DFT results

When ScTi3Fe4Sn4 (Pm) is calculated with r²SCAN, the highest magnetic moment on any atom is 2.67 μB, the saturation magnetization is 0.01 T, the magnitude of the spin polarisation P at the Fermi energy is 2 % and the energy gain of the FM state over the most stable alternative spin configuration is -74.6 meV per magnetic atom. When ZrVZn (P-4m2) is calculated with r²SCAN, the highest magnetic moment on any atom is 0.99 μB, the saturation magnetization is 0.00 T and the magnitude of the spin polarisation P at the Fermi energy is 0.00 %. When Ni2Ga2O5 (P2) is calculated with r2SCAN+U, the highest magnetic moment on any atom is 1.68 μB, the saturation magnetization is 0.00 T and the energy gain of the FM state over the most stable alternative spin configuration is -69 meV per magnetic atom. When RuSiO4 (Cmcm) is calculated with r²SCAN, the highest magnetic moment on any atom is 1.05 μB, the saturation magnetization is 0.00 T and the energy gain of the FM state over the most stable alternative spin configuration is -17 meV per magnetic atom. We ran r2SCAN+U on Li2FeMoO4 (I-4m2) and found that its highest magnetic moment on any atom is 3.92 μB, its saturation magnetization is 0.00 T and its energy gain of the FM state over the most stable alternative spin configuration is -192 meV per magnetic atom. When Eu3Dy2Si3 (Fmm2) is calculated with r²SCAN (remark: 4f moments left out), the highest magnetic moment on any atom is 6.90 μB, the saturation magnetization is 1.27 T, the magnitude of the spin polarisation P at the Fermi energy is 78 % and the energy gain of the FM state over the most stable alternative spin configuration is 22 meV per magnetic atom. We ran r²SCAN on V6ZnSn (P4/mmm) and found that its highest magnetic moment on any atom is 1.90 μB, its saturation magnetization is 0.00 T and its energy gain of the FM state over the most stable alternative spin configuration is -233 meV per magnetic atom. When MnCu3 (Pm-3m) is calculated with r²SCAN, the highest magnetic moment on any atom is 3.94 μB, the saturation magnetization is 0.00 T, the magnitude of the spin polarisation P at the Fermi energy is 0.00 % and the energy gain of the FM state over the most stable alternative spin configuration is -58 meV per magnetic atom. We ran r²SCAN on Ti6CuGa (P4/mmm) and found that its highest magnetic moment on any atom is 1.34 μB, its saturation magnetization is 0.53 T, its magnitude of the spin polarisation P at the Fermi energy is 31 % and its energy gain of the FM state over the most stable alternative spin configuration is 41 meV per magnetic atom. When Pd3B7O13Br (R3) is calculated with r²SCAN (remark: the magnetic order is undecided), the highest magnetic moment on any atom is 1.25 μB, the saturation magnetization is 0.15 T and the energy gain of the FM state over the most stable alternative spin configuration is -3.4 meV per magnetic atom. We ran HSE06+D3 on NiScAlS4 (P2/c) and found that its highest magnetic moment on any atom is 1.49 μB, its saturation magnetization is 0.00 T and its energy gain of the FM state over the most stable alternative spin configuration is -12 meV per magnetic atom. When chromous orthosilicate (Cr2SiO4) (Fddd) is calculated with r²SCAN, the highest magnetic moment on any atom is 2.88 μB, the saturation magnetization is 0.00 T and the energy gain of the FM state over the most stable alternative spin configuration is -220 meV per magnetic atom. We ran r2SCAN+U on Y2NiSiO6 (P2_1/c) (remark: the magnetic order is undecided) and found that its highest magnetic moment on any atom is 1.67 μB, its saturation magnetization is 0.00 T and its energy gain of the FM state over the most stable alternative spin configuration is 0.0 meV per magnetic atom. We ran r²SCAN on Co2Ru5 (Cmcm) (remark: the magnetic order is undecided) and found that its highest magnetic moment on any atom is 2.10 μB and its saturation magnetization is 0.51 T. We ran r²SCAN on MnFe2Pd (P4/mmm) and found that its highest magnetic moment on any atom is 3.77 μB, its saturation magnetization is 2.18 T, its magnitude of the spin polarisation P at the Fermi energy is 36 % and its energy gain of the FM state over the most stable alternative spin configuration is 28 meV per magnetic atom. When K3SrNb2Mo2O12 (Fdd2) is calculated with r²SCAN, the highest magnetic moment on any atom is 0.50 μB, the saturation magnetization is 0.00 T, the magnitude of the spin polarisation P at the Fermi energy is 0.00 % and the energy gain of the FM state over the most stable alternative spin configuration is -14 meV per magnetic atom. We ran r2SCAN+rVV10 on Ir2MoO7 (Cmc2_1) (remark: the magnetic order is undecided) and found that its highest magnetic moment on any atom is 0.17 μB, its saturation magnetization is 0.00 T, its magnitude of the spin polarisation P at the Fermi energy is 5 % and its energy gain of the FM state over the most stable alternative spin configuration is 0.0 meV per magnetic atom. We ran r²SCAN on Ni4Pd3Cu (R-3m) and found that its highest magnetic moment on any atom is 0.96 μB, its saturation magnetization is 0.47 T, its magnitude of the spin polarisation P at the Fermi energy is 57 % and its energy gain of the FM state over the most stable alternative spin configuration is 47 meV per magnetic atom. When Mg11Mn7Fe2GaRhTiGe7O40 (R3m) is calculated with r2SCAN+U (remark: the magnetic order is undecided), the highest magnetic moment on any atom is 4.19 μB, the saturation magnetization is 0.24 T and the energy gain of the FM state over the most stable alternative spin configuration is -144.6 meV per magnetic atom. We ran r2SCAN+U+rVV10 on SnVF4 (P63/mmc) (remark: the magnetic order is undecided) and found that its highest magnetic moment on any atom is 1.58 μB, its saturation magnetization is 0.00 T, its magnitude of the spin polarisation P at the Fermi energy is 0.00 % and its energy gain of the FM state over the most stable alternative spin configuration is 0.0 meV per magnetic atom. We ran r²SCAN on BaCr2SnS5 (C2/m) and found that its highest magnetic moment on any atom is 2.73 μB, its saturation magnetization is 0.00 T and its energy gain of the FM state over the most stable alternative spin configuration is -2 meV per magnetic atom. We ran r2SCAN+U+rVV10 on TiW2O7 (Pnna) (remark: the magnetic order is undecided) and found that its highest magnetic moment on any atom is 0.46 μB, its saturation magnetization is 0.21 T and its energy gain of the FM state over the most stable alternative spin configuration is 0.0 meV per magnetic atom. When Rb4Fe3GaO8 (Cc) is calculated with r2SCAN+U, the highest magnetic moment on any atom is 3.71 μB, the saturation magnetization is 0.00 T and the energy gain of the FM state over the most stable alternative spin configuration is -147 meV per magnetic atom. When ferrous orthosilicate (Fe2SiO4) (R3m) is calculated with r²SCAN, the highest magnetic moment on any atom is 3.54 μB, the saturation magnetization is 1.36 T and the energy gain of the FM state over the most stable alternative spin configuration is 6 meV per magnetic atom. In experiments on Fe2SiO4 (Pnma), the ordered moment is 4 μB (for Fe, 4.2 K, Fe I site). We ran HSE06 on MnFeGa2Rh4O12 (P-6m2) and found that its highest magnetic moment on any atom is 3.76 μB and its saturation magnetization is 0.00 T. When Sr2FeCo2NiP4 (P-4m2) is calculated with r²SCAN, the highest magnetic moment on any atom is 2.24 μB, the saturation magnetization is 0.00 T, the magnitude of the spin polarisation P at the Fermi energy is 0.00 % and the energy gain of the FM state over the most stable alternative spin configuration is -87 meV per magnetic atom. When Cu3NiO6 (P-3m1) is calculated with r2SCAN+U (remark: the magnetic order is undecided), the highest magnetic moment on any atom is 1.33 μB, the saturation magnetization is 0.11 T, the magnitude of the spin polarisation P at the Fermi energy is 98 % and the energy gain of the FM state over the most stable alternative spin configuration is 0.0 meV per magnetic atom. When Cs2FeAuCl6 (I4/mmm) is calculated with r2SCAN+U+rVV10, the highest magnetic moment on any atom is 3.91 μB, the saturation magnetization is 0.00 T and the energy gain of the FM state over the most stable alternative spin configuration is -117 meV per magnetic atom. When CrRhSn2 (Amm2) is calculated with r²SCAN, the highest magnetic moment on any atom is 3.18 μB, the saturation magnetization is 0.00 T, the magnitude of the spin polarisation P at the Fermi energy is 0.00 % and the energy gain of the FM state over the most stable alternative spin configuration is -167 meV per magnetic atom. When CuOsO3 (C2/m) is calculated with r2SCAN+U, the highest magnetic moment on any atom is 1.08 μB, the saturation magnetization is 0.00 T and the energy gain of the FM state over the most stable alternative spin configuration is -174 meV per magnetic atom. We ran HSE06 on LiCa2Mn2P3 (Cmcm) and found that its highest magnetic moment on any atom is 4.09 μB, its saturation magnetization is 0.00 T and its energy gain of the FM state over the most stable alternative spin configuration is -241 meV per magnetic atom. We ran r2SCAN+rVV10 on AuRuF7 (P2_1) and found that its highest magnetic moment on any atom is 1.53 μB, its saturation magnetization is 0.00 T and its energy gain of the FM state over the most stable alternative spin configuration is -25 meV per magnetic atom.